Computed values

[r²SCAN] BaCuBiSe3 (space group P-1), Co substituting for Cu, 1 in 6: total spin magnetic moment of the cell = 2 Bohr magnetons, largest single-site spin moment (m_max) = 1.897 Bohr magnetons
[r2SCAN+rVV10] BC8 silicon, substitutional W dopant (W_Si), sublattice concentration 1/64: ΔE_sub = 2.7 eV
[rev-vdW-DF2] cubic perovskite BaMoO3, Se on the Mo site (Se_Mo), 25% Se-doped (remark: doubtful: the average over energy may be far from the value at the Fermi level itself, and can even change the other way): N(E) within ~0.4 eV of EF = 0.369 states/eV per atom
[GGA-PBEsol] Ba2UZnO6 (space group Fm-3m, No. 225), neutral U vacancy (V_U), simulation box of 40 atoms (remark: doubtful: the moment doesn't fit the electron count, so bands are partly filled on this k-mesh): calculated maximum bandgap in the neighbourhood of the Fermi energy = 1.508 eV, calculated ε(lowest unoccupied) − ε(highest occupied) = 0.000 eV